Calculated properties

At the r2SCAN+rVV10 level, Cd4SeS3 (Pmn21) shows a calculated density of 5.02 g/cm³, an energy relative to competing phases of 2 meV/atom and an E$_{coh}$ of 2.93 eV per atom.
At the r2SCAN+rVV10 level, Zn3SeS2 (Cc) shows a calculated density of 4.62 g/cm³, an energy relative to competing phases of 6 meV/atom and an E$_{coh}$ of 3.22 eV per atom.